Calculated properties

Q: What does HSEsol give for the (112̄0) rhombohedral AuFeO₆Sr₂ surface (R3̄) (5.6 Å film) (remark: not the ground state; doubtful: this k-mesh is coarse for a metal)?
A: The electron affinity χ is 5.40 eV.

Q: What does N12 give for the (110) orthorhombic Ga₂N₃Sc surface (Cmc2₁) (9.7 Å film)?
A: The electron affinity χ is 2.29 eV.

Task: estimate the r2SCAN+SOC result for the (110) cubic AuBiCa surface (F4̄3m) (4.8 Å film).
Answer: electron affinity χ 3.26 eV

Task: estimate the r2SCAN+rVV10+SOC result for the (110) tetragonal La₂N₂Pt surface (I4/mmm) (10.5 Å film).
Answer: electron affinity χ 2.74 eV

Q: What does optPBE-vdW give for the (110) tetragonal Ga₂SeSi surface (I4̄2d) (10.0 Å film)?
A: The electron affinity χ is 4.32 eV.

Task: estimate the PBEsol result for a film, in (010) orientation, of Ag₂AlF₅ (about 14 Å thick (on the ordered crystal's own axes), with Br for the outermost F).
Answer: electron affinity χ 5.84 eV

Task: estimate the r2SCAN result for the (112̄0) trigonal AlCaHSi surface (P3m1) (8.2 Å film).
Answer: electron affinity χ 3.54 eV

Q: What does PBEsol give for the (110) anatase HfO₂ surface (4.2 Å film)?
A: The electron affinity χ is 2.47 eV.
Measurements on HfO2 (phase not stated) find an electron affinity of 2.5 eV.

Task: estimate the HSE06 result for the (010) orthorhombic Al₂In₃N₂P₃ surface (Imm2) (7.7 Å film).
Answer: electron affinity χ 4.08 eV

Task: estimate the HSE06+D3 result for a two-dimensional crystal of monoclinic Hf₂SSe₅Sn (Cm) (1 layer).
Answer: electron affinity χ 5.48 eV

Q: What does r2SCAN give for a (010) film of MgTe (about 14 Å thick, with S for the outermost Te)?
A: The electron affinity χ is 3.16 eV.

Q: What does HSE06 give for the (100) tetragonal AgGaMg₂S₄ surface (I4̄2m) (14.2 Å film)?
A: The electron affinity χ is 4.47 eV.